* amorphous phase of In-Ga-Zn-O with 4:1:1 cation stoichiometry, In atom (bonded to 5 O; 2.14 Å from the defect) at an O vacancy with one H 3.5 Å away (charge -1; as H on metal; the missing O was bonded to 2 In and 1 Ga; the metals nearest to the vacant site are In at 1.7 Å, In at 1.8 Å, In at 2.1 Å, In at 3.0 Å and In at 3.6 Å): HSE06 on r²SCAN geometries (remark: such values missed their lab check, which had only other elements; a learned potential made the glass; it may ionize in a larger cell; metals trap two of the electrons, and in HSE06 such forms are almost never as stable as charge +1) nuclear quadrupole interaction constant C_Q(¹¹⁵In) -209 MHz
* GaAs, Sn_Ga-Cu_Ga pair, charge -1, atom: Cu with 4 As at 2.35 Å, part of the defect: PBEsol ΔSCF on r²SCAN geometries (remark: such values missed their lab check, which had only other elements; one k-point can split like atoms by about 0.3 eV) Cu 2p core-level binding energy shift relative to substitutional Cu on the Ga site in charge state -2 0.30 eV
* gas-phase proton-transfer reaction Nb(CH3O)Cl4 + CH3OH → Nb(CH3O)2Cl3 + HCl: transition-state theory with Eckart tunneling on PW6B95-D3(BJ)//ωB97X-D3(BJ) (remark: the same calculation in ωB97M-V missed its lab check on rates; overstated, as the saddle lies below the reactants) decadic logarithm of the reaction rate constant in cm³ per molecule per second at 100 °C in the high-pressure limit -14.7, decadic logarithm of the reaction rate constant in cm³ per molecule per second at 200 °C in the high-pressure limit -14.7, decadic logarithm of the reaction rate constant in cm³ per molecule per second at 300 °C in the high-pressure limit -14.7, decadic logarithm of the reaction rate constant in cm³ per molecule per second at 400 °C in the high-pressure limit -14.6
* amorphous phase of In-Ga-Zn-O with 1:4:1 cation stoichiometry, O atom (bonded to 1 In and 2 Ga; 3.13 Å from the defect) at interstitial H (charge -1; as H on metal; nearest metals Ga at 1.8 Å, In at 1.9 Å, Ga at 2.8 Å, Ga at 3.0 Å and Zn at 3.2 Å): LAK on r²SCAN geometries (remark: such values missed their lab check; a learned potential made the glass; usually not the lowest form at this charge) ¹⁷O quadrupolar coupling constant C_Q 5.44 MHz